DFT results

Formula & Symmetry & Case & Method & Energy per atom referenced to the R3c atomic arrangement [meV/atom] \\
\hline
ScAlO3 & No. 148 & 57% unlike-species pairs, R3 ordering & GGA-PBEsol & 13.57 \\
ScGaO3 & No. 148 & 25% unlike-species pairs, R-3 ordering & GGA-PBEsol & -3.542 \\
GaAlO3 & R-3 & R-3 order with 25% unlike pairs & PET-OMAD-S (machine-learned potential) & -0.076 \\